Relaxed structures from a DFT study of these cases:
- H2 adsorbed on amorphous SiO2 with 4.1 OH per nm², carrying the product of O-H* + Ru(EtCp)(NC4H4) → O-Ru(EtCp)* + pyrrole
- the reaction Ru(EtCp)* + H2 → RuH* + EtCpH on amorphous SiO2 with 4.1 OH per nm², carrying the product of O-H* + Ru(EtCp)(NC4H4) → O-Ru(EtCp)* + pyrrole
- the reaction Ru(EtCp)* + H2 → RuH(EtCp)* + H* (with that H on an atom that held the fragment) on amorphous SiO2 with 4.1 OH per nm², carrying the product of O-H* + Ru(EtCp)(NC4H4) → O-Ru(EtCp)* + pyrrole

They can include metastable forms and reference structures, such as a clean host or a free molecule. Learned potentials proposed many of the starting structures, and made any amorphous part.

A slab (H12O60RuSi29), relaxed in r2SCAN+rVV10 with the first 34 atoms held:
102
Lattice="12.0481 0 0 -0.1842 12.0409 0 0 0 27.5" pbc="T T F"
H 6.495 8.504 6
H 1.397 2.37 6.221
H 5.891 4.253 6.189
H 11.44 11.547 6.236
O 0.269 11.59 6.618
O 0.771 2.226 6.933
O 8.161 3.645 7.092
H 10.634 4.226 7.212
Si 6.606 3.958 7.436
Si 6.571 8.685 7.449
Si 0.771 0.764 7.654
O 7.192 10.182 7.744
H 2.94 4.14 7.884
Si 9.444 3.98 8.027
O 5.941 2.668 8.148
O 7.549 7.546 8.092
O 5.076 8.57 8.086
O 2.237 0.405 8.21
O 6.488 5.182 8.481
O 9.145 0.083 8.704
O 11.695 0.874 8.784
O 9.067 5.368 8.81
O 3.884 10.753 8.875
O 9.703 2.679 8.951
Si 7.654 6.183 8.968
Si 7.948 10.878 9.001
Si 3.326 0.06 9.347
Si 10.2 1.178 9.301
Si 4.285 9.267 9.312
O 8.806 9.659 9.647
O 2.968 8.441 9.835
O 6.863 11.426 10.101
O 5.329 9.28 10.562
O 2.308 11.819 10.685
Si 3.019 4.299 9.33
O 3.023 5.894 9.462
O 4.472 1.163 9.662
Si 5.362 2.515 9.663
O 4.388 3.749 9.989
O 1.816 3.591 10.153
O 7.313 6.427 10.53
Si 2.849 7.021 10.576
O 6.539 2.621 10.786
O 10.354 1.097 10.901
Si 9.19 9.466 11.218
O 1.405 6.781 11.274
O 11.741 3.281 11.538
O 10.671 9.997 11.505
O 4.129 7.037 11.586
Si 1.308 3.317 11.67
O 8.995 7.955 11.719
Si 7.114 11.499 11.702
O 9.056 3.192 11.75
Si 10.465 2.373 11.904
Si 4.969 8.4 11.916
O 7.976 0.87 12.03
Si 7.627 2.446 11.971
Si 7.656 7.066 11.969
Si 2.001 0.283 12.138
O 8.166 10.356 12.107
O 1.954 1.917 12.218
O 0.321 11.795 12.361
O 6.412 7.987 12.501
O 1.701 4.576 12.642
Si 1.169 6.122 12.748
O 5.873 11.364 12.738
Si 11.42 10.581 12.812
O 4.005 9.272 12.873
O 7.932 5.993 13.132
O 11.708 6.146 13.337
O 2.748 11.616 13.267
O 10.722 1.845 13.399
O 0.232 9.336 13.368
O 7.129 2.785 13.477
O 1.958 7.183 13.707
O 10.352 11.238 13.869
Si 3.354 10.276 13.964
Si 1.152 8.447 14.374
Si 5.942 11.278 14.379
Si 10.313 0.705 14.467
H 7.989 10.367 14.491
Si 8.257 6.294 14.715
O 9.679 7.095 14.742
O 8.757 1.01 14.811
Si 7.41 1.915 14.829
O 6.21 0.767 14.949
Si 11.194 6.552 14.857
O 2.279 9.487 14.888
O 7.113 10.286 14.888
O 4.547 10.73 14.952
H 6.974 8.09 15.201
O 7.093 7.158 15.419
O 0.123 7.75 15.411
O 8.528 4.923 15.521
O 11.249 0.778 15.779
O 11.282 5.277 15.846
H 7.853 4.294 15.859
H 10.407 4.884 15.996
O 7.154 2.79 16.143
H 11.272 1.593 16.284
Ru 5.852 1.537 17.047
H 6.725 0.443 17.723

A slab (H12O60RuSi29, net moment 2 μB), relaxed in r2SCAN+rVV10 with the first 34 atoms held:
102
Lattice="12.0481 0 0 -0.1842 12.0409 0 0 0 27.5" pbc="T T F"
H 6.495 8.504 6
H 1.397 2.37 6.221
H 5.891 4.253 6.189
H 11.44 11.547 6.236
O 0.269 11.59 6.618
O 0.771 2.226 6.933
O 8.161 3.645 7.092
H 10.634 4.226 7.212
Si 6.606 3.958 7.436
Si 6.571 8.685 7.449
Si 0.771 0.764 7.654
O 7.192 10.182 7.744
H 2.94 4.14 7.884
Si 9.444 3.98 8.027
O 5.941 2.668 8.148
O 7.549 7.546 8.092
O 5.076 8.57 8.086
O 2.237 0.405 8.21
O 6.488 5.182 8.481
O 9.145 0.083 8.704
O 11.695 0.874 8.784
O 9.067 5.368 8.81
O 3.884 10.753 8.875
O 9.703 2.679 8.951
Si 7.654 6.183 8.968
Si 7.948 10.878 9.001
Si 3.326 0.06 9.347
Si 10.2 1.178 9.301
Si 4.285 9.267 9.312
O 8.806 9.659 9.647
O 2.968 8.441 9.835
O 6.863 11.426 10.101
O 5.329 9.28 10.562
O 2.308 11.819 10.685
Si 3.016 4.298 9.33
O 3.015 5.893 9.458
O 4.471 1.164 9.661
Si 5.363 2.515 9.666
O 4.387 3.749 9.988
O 1.812 3.59 10.154
O 7.315 6.422 10.532
Si 2.849 7.02 10.574
O 6.529 2.618 10.806
O 10.343 1.093 10.902
Si 9.196 9.468 11.215
O 1.408 6.782 11.277
O 11.733 3.275 11.539
O 10.68 9.995 11.504
O 4.135 7.029 11.576
Si 1.301 3.314 11.67
O 8.997 7.956 11.713
Si 7.107 11.488 11.703
O 9.043 3.183 11.76
Si 10.455 2.368 11.906
Si 4.963 8.399 11.912
Si 7.614 2.438 11.995
Si 7.655 7.075 11.966
Si 2.005 0.281 12.14
O 7.955 0.861 12.058
O 8.178 10.36 12.105
O 1.949 1.915 12.219
O 0.326 11.79 12.369
O 6.409 7.993 12.495
O 1.692 4.573 12.643
Si 1.171 6.123 12.749
O 5.86 11.314 12.719
Si 11.426 10.574 12.814
O 3.977 9.258 12.857
O 7.936 6.022 13.149
O 11.711 6.156 13.343
O 2.757 11.616 13.267
O 10.715 1.839 13.4
O 0.235 9.326 13.367
O 7.142 2.776 13.513
O 1.967 7.178 13.711
O 10.358 11.228 13.876
Si 3.36 10.271 13.959
Si 1.164 8.447 14.374
Si 5.949 11.26 14.366
Si 10.328 0.698 14.473
H 7.998 10.348 14.457
Si 8.266 6.384 14.717
O 9.699 7.161 14.733
Si 7.395 1.848 14.837
O 6.24 0.724 14.93
O 8.783 1.002 14.858
Si 11.199 6.576 14.858
O 2.282 9.49 14.889
O 7.127 10.255 14.862
O 4.563 10.691 14.941
H 7.005 8.211 15.164
O 7.114 7.28 15.398
O 0.144 7.753 15.423
O 8.527 5.043 15.575
O 11.297 0.781 15.763
H 7.877 4.336 15.773
O 11.256 5.303 15.852
H 10.368 4.932 15.991
O 7.241 2.842 16.11
H 11.411 1.634 16.186
H 7.572 0.823 17.842
Ru 6.704 2.122 17.8

A slab (H12O60RuSi29, net moment 2 μB), relaxed in r2SCAN+rVV10 with the first 34 atoms held:
102
Lattice="12.0481 0 0 -0.1842 12.0409 0 0 0 27.5" pbc="T T F"
H 6.495 8.504 6
H 1.397 2.37 6.221
H 5.891 4.253 6.189
H 11.44 11.547 6.236
O 0.269 11.59 6.618
O 0.771 2.226 6.933
O 8.161 3.645 7.092
H 10.634 4.226 7.212
Si 6.606 3.958 7.436
Si 6.571 8.685 7.449
Si 0.771 0.764 7.654
O 7.192 10.182 7.744
H 2.94 4.14 7.884
Si 9.444 3.98 8.027
O 5.941 2.668 8.148
O 7.549 7.546 8.092
O 5.076 8.57 8.086
O 2.237 0.405 8.21
O 6.488 5.182 8.481
O 9.145 0.083 8.704
O 11.695 0.874 8.784
O 9.067 5.368 8.81
O 3.884 10.753 8.875
O 9.703 2.679 8.951
Si 7.654 6.183 8.968
Si 7.948 10.878 9.001
Si 3.326 0.06 9.347
Si 10.2 1.178 9.301
Si 4.285 9.267 9.312
O 8.806 9.659 9.647
O 2.968 8.441 9.835
O 6.863 11.426 10.101
O 5.329 9.28 10.562
O 2.308 11.819 10.685
Si 3.009 4.292 9.334
O 2.994 5.887 9.484
O 4.472 1.167 9.665
Si 5.37 2.519 9.673
O 4.381 3.749 9.986
O 1.805 3.58 10.16
O 7.321 6.415 10.537
Si 2.844 7.027 10.587
O 6.531 2.656 10.814
O 10.379 1.093 10.897
Si 9.201 9.474 11.212
O 1.406 6.794 11.313
O 10.712 9.939 11.468
O 11.735 3.275 11.583
O 4.122 7.048 11.598
Si 1.301 3.295 11.676
O 9.002 7.96 11.716
Si 7.126 11.509 11.711
O 9.072 3.188 11.783
O 8.01 0.881 11.947
Si 10.465 2.341 11.931
Si 4.959 8.417 11.917
Si 7.633 2.442 11.995
Si 7.649 7.099 11.954
Si 2.01 0.271 12.14
O 8.193 10.372 12.098
O 1.944 1.901 12.228
O 0.347 11.737 12.336
O 6.409 8.016 12.474
O 1.707 4.554 12.654
Si 1.189 6.096 12.765
Si 11.482 10.496 12.771
O 5.907 11.422 12.78
O 4.004 9.286 12.878
O 7.916 6.09 13.187
O 0.302 9.236 13.304
O 2.754 11.622 13.275
O 10.743 1.758 13.405
O 11.72 6.098 13.384
O 7.18 2.72 13.522
O 1.986 7.112 13.765
O 10.451 11.106 13.865
Si 3.382 10.298 13.978
Si 10.353 0.569 14.441
Si 1.207 8.421 14.376
Si 5.95 11.399 14.44
O 8.755 0.721 14.649
Si 8.135 6.587 14.728
Si 7.556 1.831 14.874
Si 11.206 6.567 14.864
O 9.69 7.049 14.871
O 2.308 9.475 14.892
O 7.113 10.37 14.943
H 8.006 10.733 14.896
O 4.56 10.777 14.953
O 6.275 0.838 15.058
H 7.13 8.647 15.056
O 7.129 7.692 15.262
O 0.15 7.734 15.423
H 7.262 4.637 15.659
O 7.976 5.296 15.716
O 11.209 0.679 15.795
O 11.232 5.253 15.896
O 7.891 2.792 16.085
H 0.029 4.843 16.108
Ru 9.572 3.888 16.152
H 11.027 1.481 16.322
H 10.606 2.892 16.885

A slab (C7H20O60RuSi29), relaxed in r2SCAN+rVV10 with the first 34 atoms held:
117
Lattice="12.0481 0 0 -0.1842 12.0409 0 0 0 27.5" pbc="T T F"
H 6.495 8.504 6
H 1.397 2.37 6.221
H 5.891 4.253 6.189
H 11.44 11.547 6.236
O 0.269 11.59 6.618
O 0.771 2.226 6.933
O 8.161 3.645 7.092
H 10.634 4.226 7.212
Si 6.606 3.958 7.436
Si 6.571 8.685 7.449
Si 0.771 0.764 7.654
O 7.192 10.182 7.744
H 2.94 4.14 7.884
Si 9.444 3.98 8.027
O 5.941 2.668 8.148
O 7.549 7.546 8.092
O 5.076 8.57 8.086
O 2.237 0.405 8.21
O 6.488 5.182 8.481
O 9.145 0.083 8.704
O 11.695 0.874 8.784
O 9.067 5.368 8.81
O 3.884 10.753 8.875
O 9.703 2.679 8.951
Si 7.654 6.183 8.968
Si 7.948 10.878 9.001
Si 3.326 0.06 9.347
Si 10.2 1.178 9.301
Si 4.285 9.267 9.312
O 8.806 9.659 9.647
O 2.968 8.441 9.835
O 6.863 11.426 10.101
O 5.329 9.28 10.562
O 2.308 11.819 10.685
Si 3.029 4.299 9.329
O 3.03 5.894 9.46
O 4.469 1.164 9.661
Si 5.367 2.511 9.664
O 4.397 3.749 9.991
O 1.826 3.591 10.152
O 7.314 6.421 10.532
Si 2.849 7.02 10.573
O 6.543 2.6 10.787
O 10.362 1.095 10.9
Si 9.181 9.462 11.221
O 1.402 6.776 11.266
O 11.74 3.286 11.516
O 10.658 10.003 11.52
O 4.126 7.038 11.585
O 9.058 3.193 11.723
Si 1.304 3.318 11.662
O 8.993 7.949 11.719
Si 7.111 11.5 11.702
Si 10.465 2.38 11.891
Si 4.967 8.401 11.915
O 8 0.859 12.033
Si 7.639 2.433 11.967
Si 7.654 7.06 11.974
Si 1.996 0.282 12.137
O 8.147 10.342 12.108
O 1.949 1.919 12.222
O 0.315 11.798 12.362
O 6.408 7.984 12.5
O 1.688 4.576 12.643
Si 1.159 6.127 12.741
O 5.862 11.385 12.729
Si 11.404 10.595 12.824
O 4.002 9.272 12.871
O 7.925 6 13.149
O 11.7 6.152 13.332
O 2.74 11.618 13.27
O 10.723 1.87 13.391
O 0.212 9.352 13.393
O 7.162 2.775 13.47
O 1.95 7.192 13.696
H 3.918 4.717 13.823
O 10.337 11.267 13.874
Si 3.357 10.278 13.963
H 4.766 6.209 14.221
Si 1.144 8.452 14.377
Si 5.937 11.31 14.373
Si 10.338 0.741 14.478
H 5.554 4.649 14.475
C 4.603 5.179 14.535
H 7.986 10.394 14.451
H 2.883 2.705 14.691
Si 8.244 6.313 14.735
O 9.676 7.102 14.75
O 8.801 1.07 14.884
Si 7.43 1.942 14.856
Si 11.186 6.547 14.857
O 2.281 9.485 14.887
O 7.12 10.32 14.87
O 4.549 10.741 14.943
O 6.241 0.783 14.96
H 7.021 8.162 15.19
O 7.101 7.227 15.415
O 0.128 7.735 15.415
O 8.483 4.957 15.564
O 11.337 0.804 15.743
C 3.179 2.675 15.731
H 7.811 4.272 15.841
O 11.267 5.261 15.829
H 10.385 4.89 16.002
C 4.052 5.145 15.956
H 3.117 5.72 16.003
O 7.071 2.858 16.102
H 11.466 1.641 16.195
H 2.689 0.568 16.327
Ru 5.103 2.168 16.369
C 3.773 3.77 16.469
C 3.071 1.542 16.595
H 4.754 5.639 16.633
C 4.049 3.282 17.789
C 3.634 1.905 17.853
H 4.506 3.849 18.585
H 3.747 1.248 18.703
